We ran PBEsol+DMFT on tetragonal Nb₃P₂ (P4/mbm) and found that its largest long-lived d-shell local moment in the paramagnetic state is 0.100 μ_B, its highest instantaneous on-site magnetic moment of the d electrons is 1.720 μ_B and its m*/m_band is 1.091.
When tetragonal Rb₂LiOCl (P4/mmm) is calculated with DFT-PBEsol, the polarization-averaged long-wavelength refractive index is 1.711 and the double refraction (ne − no) is -0.080.
We ran PET-MAD-S 1.6 (machine-learned potential) on tetragonal Ti₅GaAl₄ (P4/mmm) and found that its volume is 16.0 Å³ per atom.
When orthorhombic V₂MoO₈ (Cmm2) (+2% strain along the [001] axis, no transverse cell relaxation) is calculated with AK13, the calculated direct band gap is 1.781 eV.
When tetragonal YZn₂Al₂ (I4/mmm) is calculated with DFT-r2SCAN, the product of resistivity and electron mean free path along the c direction is 21.24 10⁻¹⁶ Ω m².
When h-BN-type magnesium oxide (external pressure of 2 GPa) is calculated with r2SCAN0, the calculated band gap is 6.27 eV. Measurements on MgO (rocksalt, Fm-3m) at ambient pressure find a band gap of 7.5 eV (approximate value).
We ran DFT-r2SCAN on tetragonal CsRb₂KS₂ (P4̄m2) (+3.6% strain applied along the [100] axis) and found that its energy relative to the unstrained structure is 2.619 meV atom⁻¹ and its axial stress under uniaxial loading (tensile positive) is 0.598 GPa.
We ran DFT-HSE06 on trigonal BaMgAu₂V₂O₈ (P3̄) and found that its calculated band gap is 2.85 eV.